First-principles data

hydroxylated α-cristobalite SiO2(101) (single silanols, 4.9 OH/nm²), band of the O-H stretch of weakly hydrogen-bonded OH bonded to Si (the higher in wavenumber of 2 such; 2 modes per cell) at the reacting site before the step O-H* + HfCp(NMe2)3 → O-Hf(NMe2)3* + CpH, 1.6 nm² supercell | r2SCAN+rVV10 | bond length averaged over the stretching bonds: 0.964 Å | Cartesian IFC between the bonded atoms in the bond direction: 48.9 eV/Å² | hydrogen-bonding distance r(H···O): 2.55 Å
β-Si3N4(0001) with 6.0 NH2 and 6.0 NH per nm², band of the symmetric N-H stretch of weakly hydrogen-bonded NH2 bonded to Si (2 modes per cell) at the reacting site after the step N-H* + HfBr4 → N-HfBr3* + HBr, 1.5 nm² cell | DFT-PBEsol (remark: the product may have lower forms) | bond length averaged over the stretching bonds: 1.026 Å